FeB-type TiSi (Pnma), -3.6% uniaxial strain along [010]
functional: r2SCAN meta-GGA
density of states N(E) averaged over approximately EF ± 0.2 eV: 0.316 states/eV per atom
elastic strain energy: 14.43 meV per atom
σ (uniaxial, tension positive): -8.200 GPa

Li2NbBiO6 (R3), +2% uniaxial strain along [0001], other dimensions held
functional: LAK
electron band mass: 0.69 m0